Calculated properties

Crystal, Space group, Functional, Lowest optical phonon frequency at Γ (imaginary shown as negative) [cm-1]
Pb3SrS4, "R-3m, #166", r2SCAN meta-GGA, 33.28